{"formula": "Cd6S3Se2Te", "sg": "P3m1", "xc": "Stillinger-Weber (force field)", "shear modulus (Hill average) [GPa]": 32.18, "Young's modulus (Hill average) [GPa]": 80.74, "elastic constant C11 [GPa]": 98.36, "elastic constant C12 [GPa]": 34.09, "elastic constant C13 [GPa]": 30.77, "elastic constant C33 [GPa]": 105.5}
{"formula": "rhombohedral bismuth selenide", "sg": "R-3m", "observed": "Bi2Se3 (R-3m): Young's modulus = 110.2 GPa (Se-deficient, Bi-rich, c-axis-oriented film on InP(111), nanoindentation)", "xc": "MACE-MPA-0+D3(BJ) (machine-learned potential)", "shear modulus (Hill average) [GPa]": 16.12, "Young's modulus (Hill average) [GPa]": 42.35, "elastic constant C11 [GPa]": 74.14, "elastic constant C12 [GPa]": 30.00, "elastic constant C13 [GPa]": 27.39, "elastic constant C33 [GPa]": 40.52}
{"formula": "KPb2", "sg": "Fd-3m", "xc": "DFT-PBE", "shear modulus (Hill average) [GPa]": 6.65, "Young's modulus (Hill average) [GPa]": 18.17, "elastic constant C11 [GPa]": 29.14, "elastic constant C12 [GPa]": 19.22, "elastic constant C44 [GPa]": 8.10, "Poisson's ratio (Hill average)": 0.365}
{"formula": "Br6CsRbSn2", "sg": "P4/mmm", "xc": "PET-OMat-S (machine-learned potential)", "shear modulus (Hill average) [GPa]": 7.98, "Young's modulus (Hill average) [GPa]": 21.02, "elastic constant C11 [GPa]": 43.73, "elastic constant C12 [GPa]": 7.08, "elastic constant C13 [GPa]": 6.85, "elastic constant C33 [GPa]": 43.36}
{"formula": "Al4SSe3", "sg": "Cm", "xc": "PET-OMat-S+D3(BJ) (machine-learned potential)", "shear modulus (Hill average) [GPa]": 17.80, "Young's modulus (Hill average) [GPa]": 44.26, "Poisson's ratio (Hill average)": 0.243}
{"formula": "GePt4Si", "sg": "C2/m", "xc": "MACE-MPA-0 (machine-learned potential)", "shear modulus (Hill average) [GPa]": 34.16, "Young's modulus (Hill average) [GPa]": 95.58, "Poisson's ratio (Hill average)": 0.399, "longitudinal speed of sound in a polycrystal [km/s]": 3.631, "transverse speed of sound in a polycrystal [km/s]": 1.488, "elastic Debye temperature [K]": 199.8}
{"formula": "NiCr2O4", "sg": "Imma", "xc": "PET-OMat-S (machine-learned potential)", "remark": "doubtful", "shear modulus (Hill average) [GPa]": 53.45, "Young's modulus (Hill average) [GPa]": 145.1, "Poisson's ratio (Hill average)": 0.358, "longitudinal speed of sound in a polycrystal [km/s]": 6.980, "transverse speed of sound in a polycrystal [km/s]": 3.285, "elastic Debye temperature [K]": 497.1}
{"formula": "Cd2I6Zn", "sg": "P-3m1", "xc": "PET-OMAD-S+D3(BJ) (machine-learned potential)", "shear modulus (Hill average) [GPa]": 13.12, "Young's modulus (Hill average) [GPa]": 33.43, "elastic constant C11 [GPa]": 52.86, "elastic constant C12 [GPa]": 19.30, "elastic constant C13 [GPa]": 11.22, "elastic constant C33 [GPa]": 37.58}